Simulation summary

DFT (PBEsol) predicts that the (10-10) surface of Sc2InN3 (P-3m1) (8.4 Å film) has an electron affinity of 3.5 eV. PBE0@PBE gives the (11-20) surface of CdBeSeTe (P3m1) (d_slab = 10.4 Å) an electron affinity of 3.3 eV. When Al2O3 (phase not stated) is measured, the electron affinity is 1.92 eV. PBE+D3(BJ) predicts that the (010) surface of Rh2O3(II)-type Al2O3 (d_slab = 9.6 Å) has an electron affinity of 3.8 eV. PBEsol+D3 gives the (110) surface of chalcopyrite AgGaSe2 (I-42d) (8.4 Å film) an electron affinity of 4.3 eV. DFT (PBE) predicts that the (001) surface of AgReO4 scheelite (d_slab = 8.7 Å) has an electron affinity of 5.1 eV. HSE06 hybrid DFT predicts that the (11-20) surface of CdHgZnSe3 (P3m1) (d_slab = 4.3 Å) has an electron affinity of 3.7 eV. When BaSe (cubic, Fm-3m) is measured, the electron affinity is 0.95 eV (298 K). PBEsol+SOC predicts that the (001) surface of rock-salt BaSe (Fm-3m) (16.4 Å film) has an electron affinity of 2.5 eV. r2SCAN meta-GGA gives a 2D sheet of W2Mo2S5Se3 (remark: doubtful) an electron affinity of 3.8 eV. HSE06 hybrid DFT gives the (11-20) surface of In2AsSb (P3m1) (6.7 Å film) an electron affinity of 4.1 eV. r2SCAN meta-GGA predicts that a 2D sheet of Janus PtSSe (P3m1) (3L) (remark: doubtful) has an electron affinity of 5.8 eV. r2SCAN meta-GGA gives the (001) surface of ThGeO4 (I41/a) (5.7 Å film) an electron affinity of 2.5 eV. DFT (PBE) predicts that a (0001) slab of AlN (roughly 15 Å in thickness, outermost Al sites occupied by Sc) has an electron affinity of 1.4 eV. r2SCAN meta-GGA gives a 2D sheet of W2Se3S (Cm) (thickness 1 layer) (remark: doubtful) an electron affinity of 3.4 eV. DFT (PBEsol) predicts that the (010) surface of GeSe2 (Fdd2) (d_slab = 21.6 Å) has an electron affinity of 4.5 eV. r2SCAN meta-GGA gives a 2D sheet of WMoSe4 (Pmma) (2L) an electron affinity of 3.9 eV. HSE03 predicts that the (001) surface of YbTe (Fm-3m) (d_slab = 12.5 Å) (remark: 4f levels left out) has an electron affinity of 3.0 eV.